{"compound": "amorphous InGaZnO4", "system": "O atom (bonded to 3 In and 1 Zn; 3.93 Å from the defect) at an O vacancy holding two H (charge +2; as one H on metal and a hydroxyl; the missing O was bonded to 2 Ga and 1 Zn; nearest metals Ga at 1.8 Å, Ga at 1.9 Å, Zn at 2.5 Å, Zn at 3.9 Å and Ga at 3.9 Å)", "method": "LAK on r2SCAN geometries", "remark": "such values missed their lab check; a learned potential made the glass", "¹⁷O quadrupole coupling constant (C_Q) [MHz]": -2.25}